Computed values

Compound; Case; Method; Remark; O 1s BE shift vs. mean O BE of the defect-free film [eV]
amorphous In-Ga oxide (In:Ga = 1:1); O atom (neighbours In at 2.18 Å (which has 6 O), In at 2.21 Å (6 O), In at 2.28 Å (7 O), In at 2.30 Å (6 O)), defect-free, quenched sample 4; LAK ΔSCF on r2SCAN geometries; "not checked against measurements; a learned potential made the glass"; -0.14
amorphous phase of In-Ga-Zn-O with 1:1:4 cation stoichiometry; "O atom (neighbours Zn at 1.91 Å (which has 4 O), Zn at 1.98 Å (4 O), Zn at 1.99 Å (4 O); 3.39 Å from the defect) at an O vacancy holding one H (charge -1; as H on metal; the missing O was bonded to 1 In and 2 Zn; nearest metals Zn at 1.9 Å, Zn at 1.9 Å, In at 2.5 Å, Zn at 3.0 Å and Ga at 3.1 Å)"; r2SCAN ΔSCF; "not checked against measurements; a learned potential made the glass; metals trap two of the electrons, and in HSE06 such forms are almost never as stable as charge +1; includes a lasting rearrangement of the glass; without the cell's charged background, about 0.2 eV higher per unit of positive charge"; -0.80